Simulation summary

trigonal Zn₂Cl₃Br (space group #156) / PBE+D3 (remark: doubtful: it includes the strain energy of another functional's geometry) / ΔHf -1.13 eV per atom
Nb4S3Se3Te2 (space group P3m1) / PBE+D3(BJ) / ΔHf -0.85 eV per atom